{"formula": "titanium nitride TiN", "sg": "Fm-3m", "case": "open ledge along [11-2] on the (111) surface terminated by the Ti layer, unreconstructed single-layer step, (153) vicinal, 4.5 Å terraces, lowest-energy PBEsol edge termination at midway chemical potentials, least-coordinated atom Ti with 3 neighbours, 1 excess N per period relative to bulk and terraces", "xc": "RPBE on rescaled PBEsol geometries", "remark": "the same calculation in r2SCAN+rVV10 missed its lab check; the unreconstructed terrace may be unstable against steps", "step formation energy per period (chemical potentials midway between the pure elements' limits) [meV]": -856, "step formation energy per length (chemical potentials midway between the pure elements' limits) [meV/Å]": -163.2, "step formation energy per period (Ti-rich, at pure Ti's chemical potential) [meV]": 679, "step formation energy per period (N-rich, at pure N's chemical potential) [meV]": -2390}